Computed values

Task: estimate the HSE result for antimony replacing arsenic in BaZrAs2O8 (#147) (sublattice concentration 1/6) (remark: doubtful: it includes the strain energy of another functional's geometry).
Answer: substitution energy E_sub 1.2 eV

Q: What does PET-MAD-S 1.6+D3(BJ) (machine-learned potential) give for mercury replacing gallium in ordered Al0.75Ga0.25Sb0.75As0.25 (#160) (sublattice concentration 1/4)?
A: The substitution energy E_sub is 1.0 eV.

Q: What does r²SCAN+SOC give for zinc replacing aluminum (site 1 of 2) in Ti3TaAl4 (#12) (sublattice concentration 1/16)?
A: The substitution energy E_sub is 0.5 eV.

Q: What does PET-OMat-S (machine-learned potential) give for strontium replacing yttrium in YAgCu (#107) (sublattice concentration 1/9)?
A: The substitution energy E_sub is 1.0 eV.

Q: What does HSE give for oxygen replacing nitrogen (site 3 of 3) in Sc3In2AlN6 (#164) (sublattice concentration 1/18) (remark: doubtful: it includes the strain energy of another functional's geometry)?
A: The substitution energy E_sub is -1.5 eV.

Task: estimate the r²SCAN+SOC result for lead replacing tin in BaAuSn (#194) (sublattice concentration 1/8) (remark: doubtful: it includes the strain energy of another functional's geometry).
Answer: substitution energy E_sub 0.2 eV

Q: What does WC give for silver replacing palladium in K2PdF3Cl (#38) (sublattice concentration 1/4) (remark: doubtful: it includes the strain energy of another functional's geometry)?
A: The substitution energy E_sub is 0.6 eV.

Q: What does GGA-PBEsol give for I substituting for S (next to 4 Cd) in CdHgSSe (P3m1) (1 in 9)?
A: The substitution energy E_sub is 0.6 eV.

Q: What does GGA-PBEsol give for palladium replacing copper in SrCuTaS4 (#11) (sublattice concentration 1/4)?
A: The substitution energy E_sub is 0.7 eV.

Task: estimate the r²SCAN result for oxygen replacing nitrogen in Li7AuN2 (#65) (sublattice concentration 1/12).
Answer: substitution energy E_sub -4.3 eV

Q: What does N12 give for Bi substituting for Te (next to 2 Cu and 2 Zr) in Cu2ZrTe3 (C2/m) (1 in 12) (remark: doubtful: it includes the strain energy of another functional's geometry)?
A: The substitution energy E_sub is 1.6 eV.

Task: estimate the PET-OMat-S (machine-learned potential) result for magnesium replacing antimony in LiCu2SbSe4 (#121) (sublattice concentration 1/4).
Answer: substitution energy E_sub -0.9 eV